Computed values

According to GGA-PBE, TiNbMoN3 (Imm2) has a formation energy of -0.98 eV per atom.
At the GGA-PBE level, CdCoTe2 (P-4m2, No. 115) shows a formation energy of -0.10 eV per atom.
According to PBE+D3(BJ), SnMo2ReS8 (P3m1) has a formation energy of -0.60 eV per atom.
According to LAK, Ca2ZrSnO6 (Amm2, No. 38) (remark: doubtful: it includes the strain energy of another functional's geometry) has a formation energy of -2.99 eV per atom.